At the r2SCAN+U+rVV10 level, CoMgO₂ (P4/mmm) shows a calculated least direct gap of 3.23 eV.